DFT results

Q: What does LDA give for polar orthorhombic (Pca21) ZrO2 with Sc on 9.38% of the cation sites and V on 9.38% of the cation sites (stress-free, one quasi-random Zr26Sc3V3O64 cell, uniform polarization reversal through the tetragonal structure) (remark: the same calculation in r2SCAN+rVV10 missed its lab check; real films switch at far lower fields)?
A: The intrinsic coercive field from max. dE/dP along the path, forward switching is 7.4 MV/cm and the backward-switching intrinsic E_c, from the steepest gradient of the energy–polarization path is 10.8 MV/cm.

Q: What does r²SCAN give for Os_i migration in N6 Ta5 (P63/mcm, no. 193) (remark: not checked against measurements; the ideal crystal is unstable in this method; may be a little too low, as the path may rely on the cell's periodic images)?
A: The E_m in the (001) plane is 3.12 eV, the upper bound on the barrier to 3D long-range migration, E_m is 4.43 eV and the formation energy of the highest transition state for Os migration, referenced to bulk Os is 8.67 eV.

Q: What does DD-PBE0 on HSE06 geometries give for the Mg_Al–La_Al complex in alpha-alumina (R-3c, no. 167) (charge 0, spin 1/2, about C1 symmetry, nucleus: Al with 6 O at 1.79 to 2.00 Å, 1.97 Å from the atom with the most spin)?
A: The ²⁷Al quadrupolar coupling constant is 4.42 MHz and the Voronoi spin population of the atom is -0.008 electrons.

Task: estimate the harmonic transition-state theory on rev-vdW-DF2 result for the reaction MoO2(acac)2* → MoO(acac)2* + O* on Mo(110) precovered with 9.1 NH per nm² (1.75 nm² cell, acac: acetylacetonate) (remark: this method missed its lab check on clean surfaces' barriers; the layer has a lower arrangement that the search missed; the barrier may be too high, as the path starts above the reactants' lowest state; the layer rearranges into a higher form than its reference, and a lower one may exist; any barrier to entering the layer is left out; may be too fast, as any rise to the separated fragments isn't counted).
Answer: log10 of the reactive sticking probability at 300 °C, assuming no blocking by the layer 0.0

Task: estimate the rev-vdW-DF2 result for CH3 adsorbed on Al/Ni-terminated NiAl(110) precovered with 1.2 iPr-dad per nm² (1.64 nm² cell, iPr-dad: 1,4-diisopropyl-1,4-diazabutadiene).
Answer: total net Bader charge summed over the adsorbate atoms -0.59 e, work function shift upon adsorption -0.07 eV and harmonic ν_max of the adsorbate 2892 cm⁻¹

Task: estimate the rev-vdW-DF2 result for the band of the torsion of CH3 bonded to N (mixed with the skeletal bend at Hf bonded to C and three N; Hf-N stretch of N bonded to two C and Hf; the lower in wavenumber of 2 such; one mode per cell) at the reacting site after the step C-H* + Hf(NMe2)4 → C-Hf(NMe2)3* + HNMe2 on diamond(111) with one C–H bond at each surface C atom (cell area 0.9 nm²) (remark: not checked against measurements; the product may have lower forms; less sure, as it couples to atoms that were held).
Answer: IR intensity per cell with the field normal to the surface 5.5 km/mol

Task: estimate the r2SCAN ΔSCF on r2SCAN+rVV10 geometries result for a C atom (in C5H3F6O2; bonded to H, O and 2 C) of reacted hexafluoroacetylacetone (enol) (turned into C5H3F6O2 (with H from the slab, on Si)) on Si(110) with a full monolayer of H, one bound to each top Si atom (0.80 nm⁻² coverage) (remark: not checked against measurements; other products may be lower).
Answer: C 1s core-level shift (CLS) with respect to the C atom of the free Hhfac molecule that is bonded to O and 2 C and lies 1.23, 1.43 and 1.54 Å from its heavy neighbours -2.44 eV, initial-state part of the C 1s shift (relative to C bonded to O and 2 C in gaseous Hhfac, 1.23, 1.43 and 1.54 Å from its heavy neighbours) -1.01 eV and final-state (screening) part of the C 1s shift (relative to C bonded to O and 2 C in gaseous Hhfac, 1.23, 1.43 and 1.54 Å from its heavy neighbours) -1.43 eV

Task: estimate the RPBE//r2SCAN+rVV10 result for the ligand transfer F* + Hacac → acac* + HF, which hands acac to a top Al atom (originally bonded to 5 F) on amorphous AlF3 model (1.39 nm² surface cell) (remark: not checked against measurements; one site of one small amorphous model).
Answer: binding energy of the reactant on the surface before reaction (negative if bound) -1.02 eV, energy change from the separated reactants to the products as adsorbed, desorption not included -0.23 eV and reaction energy with the surface in its lowest-energy configuration found, separated reactants to separated products 0.07 eV

Q: What does r²SCAN give for C on As's site in zinc-blende AlAs (F-43m) (charge -1, Td symmetry, local vibrational mode: the 4th highest of 4, mostly of atoms other than the defect's C, 3-fold degenerate, in a phonon gap) (remark: its lab check passed, but had no case like this)?
A: The harmonic frequency ω is 257 cm⁻¹ and the harmonic frequency with ¹³C substituted for ¹²C at the defect C atom is 256 cm⁻¹.

Q: What does PBE0-D3(BJ)/SMD//B3LYP-D4 give for the reaction in which peracetic acid oxidizes the Ge–Si bond of the SiGe model cluster Ge(GeH3)(SiH3)(OH)–SiH3 in water (stepwise oxidative pathway, 1 M etchant, 3 added explicit waters) (remark: this method missed its lab check; the vibrations don't confirm a saddle)?
A: The first transition-state free energy referenced to the reactants at infinite separation (silicon–oxygen bond formation, 25 °C) is 72.0 kJ mol⁻¹.

Task: estimate the r2SCAN on HSE06 geometries result for the Zr_Si–Hf_Si complex in alpha-quartz silica (q = +1, S = 1/2, approximately C1 symmetry).
Answer: total hafnium spin population -0.01 electrons, total oxygen spin population 1.03 electrons, total silicon spin population 0.00 electrons and total zirconium spin population -0.02 electrons

Task: estimate the r²SCAN result for intragranular diffusion of Co in bulk Cu (remark: this method missed its lab check).
Answer: energy difference between substitutional Co and the most stable state of Co there 0.00 eV and energy difference between the substitutional Co–vacancy pair on Cu sites and the most stable state of Co there 1.15 eV